crystalline TaWC2 on a zirconia substrate
functional: r2SCAN
remark: a learned potential made the glass; this method failed its lab check
effective workfunction Φ_eff: 4.017 eV